| formula | symmetry | system | theory | workfunction [eV] |
|---|---|---|---|---|
| (100) FeCo4 surface | I4/m | d_slab = 9.4 Å | r2SCAN | 4.38 |